{"compound": "amorphous InGaZnO4", "system": "O atom (bonded to 1 In and 2 Zn; to 1 In and 3 Zn without the defect; 3.70 Å from the defect) at an O vacancy (charge 0; the missing O was bonded to 1 Ga and 2 Zn; nearest metals Zn at 1.6 Å, Ga at 1.7 Å, Zn at 1.8 Å, Zn at 2.7 Å and Zn at 3.3 Å)", "method": "HSE06 on r2SCAN geometries", "remark": "such values missed their lab check; a learned potential made the glass", "¹⁷O quadrupolar coupling constant C_Q [MHz]": 4.93}